At the r2SCAN+rVV10 level, the band of the O-H stretch of hydrogen-bonded OH bonded to three Al (3 modes per cell) at the reacting site before the step O-H* + SiMe3(NMe2) → O-SiMe3* + HNMe2 on hydroxylated α-Al2O3(1-102), with 4.1 terminal OH and 4.1 bridging OH per nm² (1.2 nm² cell) shows a mean bond length ⟨r⟩ of the stretching bonds of 1.013 Å, a bond-projected interatomic force constant in Cartesian coordinates of 28.9 eV/Å² and a H···O hydrogen-bond length of 1.65 Å.
At the LDA level, anatase TiO2 with 1 Y for Ti and 1 P for Ti in 16 formula units (lowest arrangement found, stress-free, space group Pm, the ideal anatase cell's axes a ≤ b) (remark: not checked against measurements; the cell is polar, so this may be a frozen ferroelectric's response; includes local shifts around the defects) shows a polarization P from ionic displacements and formal charges of 6.3 μC cm⁻².
According to r2SCAN, diffusion of the pair of substitutional Mg and a vacancy on Si sites along the Σ11 (113)[1-10] symmetric tilt grain boundary in fluorite NiSi2 (remark: not checked against measurements) has a migration energy barrier in the [1$\bar{1}$0] direction of 2.18 eV, a migration energy barrier in the [33$\bar{2}$] direction of 3.10 eV, a migration barrier along the easiest direction, referenced to bulk of 0.80 eV and a migration barrier in the easiest direction minus the bulk's, plus the segregation energy of -0.33 eV.
At the DD-PBE0 on HSE06 geometries level, a substitutional Ir impurity at the Zn site in wurtzite ZnO [P6$_{3}$mc, no. 186] (charge 0, spin 3/2, about C3v symmetry, nucleus: Zn with 4 O at 1.97 Å, 3.31 Å from the atom with the most spin, mean of 3 alike) shows a quadrupole coupling constant of ⁶⁷Zn of 3.78 MHz and a Voronoi spin population of the atom of 0.004 electrons.